Calculated properties

Ti2TaWN2 (P4mm) by PET-MAD-S 1.6 (machine-learned potential) -> lowest ω_opt(Γ) (< 0 if imaginary) 79.45 cm^-1
Ga2MgS2Te2 (C2) by DFT (PBEsol) -> average volume per atom 26.5 Å³/atom
SrInAlGe2 (P3m1) by DFT (PBEsol) -> stiffness matrix element C33 83.19 GPa, stiffness matrix element C44 26.00 GPa, ν_VRH 0.259, vL (polycrystal) 4.271 km/s, S-wave velocity of the polycrystalline material 2.435 km/s, ΘD (elastic) 277.8 K
CdLi2SiS2Te2 (Fmm2) by SevenNet-0+D3(BJ) (machine-learned potential) -> G_VRH 6.83 GPa, polycrystalline Young's modulus (Hill) 19.12 GPa, max. Γ phonon freq. (computed cell) 458.2 cm^-1, ν_VRH 0.400, vL (polycrystal) 3.159 km/s, S-wave velocity of the polycrystalline material 1.292 km/s